Simulation summary

Q: What does r2SCAN give for CsCl-type RhMn?
A: The density of states within about 0.2 eV of the Fermi level is 0.849 states/eV per atom, the mean Fermi velocity is 3.979 10⁵ m/s, the spin polarisation near the Fermi level is 66.77 %, the shear modulus (Hill average) is 89.00 GPa, the Young's modulus (Hill average) is 229.6 GPa and the elastic constant C12 is 135.2 GPa.

Task: estimate the r²SCAN+rVV10 result for the barium cobalt sodium nitride Ba₂CoNaN in #123.
Answer: density of states within about 0.2 eV of the Fermi level 0.469 states/eV per atom